First-principles data

Calculations on Ba3SnP3 (P21/c) with r2SCAN+rVV10 yield a magnetic moment of 0.0 μ_B/atom.
Calculations on a V(N)⁰ center in monoclinic Na₃Mo₈N₁₂ (C2/m, no. 12) with DFT-r2SCAN yield a change in net magnetic moment per vacancy of 0.00 μB.
With RPBE, we obtain for a (0001)-oriented surface of trigonal Pt₃Te₇ (P3̄, no. 147) a ΔE_O (RPBE) of 1.51 eV.
Calculations on a (102)-oriented surface of orthorhombic ThTcGaH₂ (Cmcm, no. 63) with DFT-r2SCAN yield a specific surface energy of 1.3 J/m^2.
With r2SCAN, against HSE06's band edges, we obtain for a Clᵢ center in tetragonal beryllium carbonate (P4₁22, no. 91) a donor energy level below the bottom of the conduction band of 6.12 eV.
Calculations on Bi2B3Br3 (P1) with r2SCAN+rVV10 yield an incompressibility of 13 GPa.
Calculations on orthorhombic CaTi₂Ta₄N₁₀ (Amm2, no. 38) with DFT-r2SCAN yield a volumetric mass density of 8.08 g/cm^3 and an E_coh per atom of 6.74 eV/atom.
Calculations on tetragonal PrNbRu₂ (P4/mmm, no. 123) with DFT-r2SCAN (remark: 4f moments left out; the magnetic order is undecided) yield a magnetic moment of 0.1 μ_B/atom.
With DFT-r2SCAN, we obtain for scheelite strontium tungstate (I4₁/a, no. 88) an enthalpy of formation of -2.9 eV/atom. Experimentally, it has a formation enthalpy of -393 kcal/mol (298 K).
Calculations on ThNb2C3 (Immm) with DFT-PBEsol yield a specific surface energy of the easiest face in its most favourable termination of 1.81 J/m^2.
With DFT-r2SCAN, we obtain for tetragonal Fe₁₄AlSi (P4/mmm, no. 123) a modulus of rigidity (G) of 69 GPa and an elastic modulus (E) of 182 GPa.
Calculations on monoclinic Ir₁₉Al₁₇Si₂₅ (Cm, no. 8) with DFT-r2SCAN yield a magnetic moment of 0.0 μ_B/atom.
With r2SCAN+U, we obtain for KNiMnSbO6 (P6322) a weighted surface energy γ̄ (Wulff shape) of 0.66 J/m^2, a Wulff area fraction of the main facet family of 51 %, a Wulff shape flatness of 2.48, an elongation of the equilibrium crystal shape of 1, a degree of sphericity of the equilibrium crystal habit of 0.80 and a formation energy E_f of 5 nm NPs of -1.655 eV/atom.
Calculations on hexagonal SrIrO₃ (P6₃22, no. 182) with DFT-r2SCAN yield a weighted surface energy γ̄ (Wulff shape) of 0.83 J/m^2, a Wulff area fraction of the main facet family of 68 %, a Wulff shape flatness of 1, an elongation of the equilibrium crystal shape of 2.11, a degree of sphericity of the equilibrium crystal habit of 0.87 and a formation energy E_f of 5 nm NPs of -1.695 eV/atom.
With r2SCAN+U, we obtain for NaLa2SbO6 (P21/c) an enthalpy of formation of -2.9 eV/atom.
Calculations on the (10-10) surface of ZnBe3Te4 (P63mc) with DFT-r2SCAN yield a specific surface energy of 0.4 J/m^2.
Calculations on a (101̄0)-oriented surface of trigonal ScHfBi₂ (P3̄m1, no. 164) with DFT-r2SCAN (remark: on (10−10), with the saddle 0.28 eV below the gas) yield a dissociative adsorption barrier of gas-phase NH₃ (r2SCAN) of 0.00 eV.
With DFT-r2SCAN, we obtain for hexagonal Y₃Ru₄Al₁₂ (P6₃/mmc, no. 194) an incompressibility of 131 GPa.
Calculations on a (101̄2)-oriented surface of hexagonal CsScO₂ (P6₃/mmc, no. 194) with DFT-r2SCAN yield a specific surface energy of 0.3 J/m^2.
Calculations on hexagonal HoPdSb (P6₃mc, no. 186) with DFT-r2SCAN yield an incompressibility of 95 GPa.
Calculations on monoclinic TlSr₂NbO₆ (P2₁/c, no. 14) with DFT-r2SCAN yield a volumetric mass density of 6.74 g/cm^3, an energy relative to competing phases of 1 meV atom⁻¹ and an E_coh per atom of 5.50 eV/atom.
Calculations on Mg3NiGa3 (C2/m) with DFT-r2SCAN yield a volumetric mass density of 4.55 g/cm^3, an energy relative to competing phases of 33 meV atom⁻¹, an E_coh per atom of 2.84 eV/atom and a density of states at the Fermi energy of 0.33 per eV per atom.
Calculations on trigonal BaZn₃S₄ (P3₁21, no. 152) with DFT-HSE06 yield a calculated smallest direct band-gap energy Eg,dir of 3.21 eV.
With r2SCAN+rVV10, we obtain for monoclinic CsKSiAs₂ (C2/m, no. 12) a magnetic moment of 0.0 μ_B/atom.
With DFT-HSE06, we obtain for trigonal RbNa₁₁Rh₆F₃₆ (P3, no. 143) a calculated electronic band gap of 2.3 eV.
Calculations on a (112̄0)-oriented surface of trigonal CdSb₂O₆ (P312, no. 149) with DFT-r2SCAN yield a specific surface energy of 2.0 J/m^2.
With r2SCAN+rVV10, we obtain for triclinic Ag₂CuAsO₄ (P1, no. 1) an incompressibility of 82 GPa.
With DFT-PBEsol, we obtain for tetragonal Ba₂Sr₃Sc₄Rh₂Si₂O₁₀ (I4/mmm, no. 139) an average volume per atom of 15 Å³ per atom.
With DFT-r2SCAN, we obtain for tetragonal CaNi₈Zn₄ (I4/mmm, no. 139) an average volume per atom of 13 Å³ per atom.
With r2SCAN+rVV10, with faces that a learned potential relaxed and DFT didn't, we obtain for tetragonal HfAsSe (P4/nmm, no. 129) a formation energy of a 5 nm nanoparticle from MLIP-relaxed slabs (no DFT relaxation) of -0.959 eV/atom.
With DFT-r2SCAN, we obtain for monoclinic Be₄ZrN₄ (C2/c, no. 15) an enthalpy of formation of -1.3 eV/atom.
With DFT-HSE06, we obtain for rhombohedral LaYO₂F₂ (R3m, no. 160) an enthalpy of formation of -4.0 eV/atom.